First-principles data

PBEsol gives a free-standing 2D crystal of ordered Sn0.75Ge0.25S1.25Se0.75 a ΔE_mix vs. isostructural 2D Sn4S5Se3 and 2D Ge4S5Se3 of 9.869 meV per atom.